Simulation summary

[ωB97M-V/SMD//B3LYP-D4] Si nitride Si-N bond cleavage by H3PO4 + H3O⁺ (Si(NHSiH3)2(OH)-NHSiH3 cluster, water as solvent), 1 M pre-complexed etchant, +3 explicit H2O, associative route (remark: this method missed its lab check): ΔG(separated reactants → Si-N cleavage TS3) at 25 °C = 2.1 kJ mol⁻¹, Gibbs free energy change from the separated reactants to the product complex at 25 °C = -36.0 kJ mol⁻¹
[PBE0-D3(BJ)/SMD//B3LYP-D4] reaction in which two HF molecules split the Si–O bond of Si(CH3)(OH)2–OSiH3 (a cluster model of a low-dielectric-constant organosilicate) in water, 1 M pre-complexed etchant, +3 explicit H2O, associative route (remark: this method missed its lab check; in ωB97M-V/SMD it lies below a neighboring minimum, so is no barrier from that side): ΔG(separated reactants → Si-O cleavage TS3) at 25 °C = 51.0 kJ mol⁻¹
[r²SCAN-D4/SMD//B3LYP-D4] the aqueous cleavage of the Si-O bond of SiF3-OSi(NH2)3 (a cluster model of silicon oxynitride) by HF with H3O⁺, 3 further explicit waters, etchant at 1 mol/L, its parts already together, associative path (remark: this method missed its lab check; in ωB97M-V/SMD it lies below a neighboring minimum, so is no barrier from that side): ΔG(TS3, H transfer) vs. separated reactants at 25 °C = -54.7 kJ mol⁻¹
[ωB97M-V/C-PCM//B3LYP-D4] SiHF2-SiH3 + HO2⁻ reaction in water (Si–Si bond oxidation, silicon cluster model), extra explicit H2O: 3, etchant: 1 mol/L, reaction type: multistep oxidation (remark: this method missed its lab check; the vibrations don't confirm a saddle): Gibbs energy of the third transition state relative to the separated reactants (Si-O forms and Si-O breaks, 25 °C) = 7.5 kJ/mol
[r²SCAN-D4/SMD//B3LYP-D4] aqueous cleavage of the Hf-O bond of Hf(OH)3-OHf(OH)3 (a cluster model of HfO2) by oxalic acid, 3 extra explicit H2O, [etchant] = 1 M, incoming ligand coordinates to the metal first (remark: this method missed its lab check; no saddle was found, so a constrained structure stands in for it; includes the metal's uptake of water; the metal may hold too few waters; forms with a further bridge, which can be much lower, were left out): ΔG(separated reactants → Hf-O cleavage TS3) at 25 °C = -89.4 kJ mol⁻¹
[r²SCAN-D4/SMD//B3LYP-D4] splitting of the silicon model compound Si(SiH3)2(OH)-SiH3 at the Si-Si bond by the HF2⁻ anion in water, 2 additional explicit H₂O, etchant at 1 mol L⁻¹, associative reaction path (remark: this method missed its lab check; in ωB97M-V/SMD it lies below a neighboring minimum, so is no barrier from that side): ΔG(TS3, H transfer) vs. separated reactants at 25 °C = 55.7 kJ mol⁻¹
[ωB97M-V/SMD//B3LYP-D4] water-induced Ge–O bond scission in aqueous GeCl3-OGeH3 (a molecular model of GeO2), 3 additional explicit water molecules, pure water, associative mechanism (remark: this method missed its lab check; in ωB97M-V/SMD it lies below a neighboring minimum, so is no barrier from that side): ΔG(TS3, H transfer) vs. separated reactants at 25 °C = 25.1 kJ mol⁻¹
[PBE0-D3(BJ)/SMD//B3LYP-D4] the aqueous cleavage of the Si-Si bond of SiH2(OH)-Si(SiH3)3 (a cluster model of silicon) by HF, 3 further explicit waters, etchant at 1 mol/L, associative path (remark: this method missed its lab check; in ωB97M-V/SMD it lies below a neighboring minimum, so is no barrier from that side): ΔG(TS3, H transfer) vs. separated reactants at 25 °C = 39.5 kJ mol⁻¹
[PBE0-D3(BJ)/SMD//B3LYP-D4] the aqueous oxidation of the Ge-Si bond of Ge(OH)2F-SiH3 (a cluster model of SiGe) by H2O2, 3 further explicit waters, etchant at 1 mol/L, multistep oxidation (remark: this method missed its lab check; in ωB97M-V/SMD it lies below a neighboring minimum, so is no barrier from that side): ΔG(TS3, H transfer) vs. separated reactants at 25 °C = -16.0 kJ mol⁻¹
[PBE0-D3(BJ)/SMD//B3LYP-D4] aqueous cleavage of the Si-Si bond of SiH(OSiH3)2-SiH3 (a cluster model of silicon's native oxide) by water, 3 additional explicit water molecules, pure water, associative mechanism (remark: this method missed its lab check; in ωB97M-V/SMD it lies below a neighboring minimum, so is no barrier from that side): TS3 Gibbs energy vs. free reactants (2 H transfers, 25 °C) = 56.5 kJ mol⁻¹
[r²SCAN-D4/SMD//B3LYP-D4] aqueous reaction HfF3-OSi(OH)3 + F⁻ (Hf–O cleavage, Hf silicate cluster model), 3 extra explicit H2O, [etchant] = 1 M, incoming ligand coordinates to the metal first (remark: this method missed its lab check; no saddle was found, so a constrained structure stands in for it; includes the metal's uptake of water; the metal may hold too few waters; forms with a further bridge, which can be much lower, were left out): ΔG(separated reactants → Hf-O cleavage TS3) at 25 °C = -69.4 kJ mol⁻¹
[ωB97M-V/SMD//B3LYP-D4] silicon nitride wet-etch step in which aqueous H3O⁺ breaks the Si-N bond of the model cluster Si(NH2)F2-NH2 by acid hydrolysis, 3 additional explicit H₂O, etchant at 1 mol L⁻¹, associative reaction path (remark: this method missed its lab check; in ωB97M-V/SMD it lies below a neighboring minimum, so is no barrier from that side): ΔG(TS3, H transfer) vs. separated reactants at 25 °C = -28.0 kJ mol⁻¹
[r²SCAN-D4/SMD//B3LYP-D4] the aqueous cleavage of the Si-Si bond of SiH2F-SiH3 (a cluster model of silicon) by HF2⁻, 3 further explicit waters, etchant at 1 mol/L, associative path (remark: this method missed its lab check; in ωB97M-V/SMD it lies below a neighboring minimum, so is no barrier from that side): ΔG(25 °C) for separated reactants → TS3 (H transfer accompanying Si–F formation) = 57.5 kJ mol⁻¹, ΔG‡ of TS4 measured from the separated reactants at 25 °C (step with 2 H transfers) = 26.5 kJ mol⁻¹
[ωB97M-V/SMD//B3LYP-D4] wet-etch step in which aqueous OH⁻ breaks the Si-H bond of SiGe (modeled as the cluster Si(GeH3)2(OH)-H), 3 additional explicit H₂O, etchant at 1 mol L⁻¹, associative reaction path (remark: this method missed its lab check; in ωB97M-V/SMD it lies below a neighboring minimum, so is no barrier from that side): ΔG(TS3, H transfer) vs. separated reactants at 25 °C = 22.7 kJ mol⁻¹
[LC-ωPBE-D3(BJ)/SMD//B3LYP-D4] aqueous cleavage of the Si-F bond of Si(OSiH3)3-F (a cluster model of fluorinated SiO2) by water, 3 additional explicit water molecules, pure water, associative mechanism (remark: this method missed its lab check; in ωB97M-V/SMD it lies below a neighboring minimum, so is no barrier from that side): ΔG(TS3, H transfer) vs. separated reactants at 25 °C = 50.9 kJ mol⁻¹
[ωB97M-V/C-PCM//B3LYP-D4] aqueous cleavage of the Hf-O bond of Hf(OH)3-OY(OH)2(H2O) (a cluster model of doped or mixed HfO2) by HF2⁻, 3 extra explicit H2O, [etchant] = 1 M, incoming ligand coordinates to the metal first (remark: this method missed its lab check; no saddle was found, so a constrained structure stands in for it; includes the metal's uptake of water; the metal may hold too few waters; forms with a further bridge, which can be much lower, were left out): ΔG(separated reactants → Hf-O cleavage TS3) at 25 °C = -138.3 kJ mol⁻¹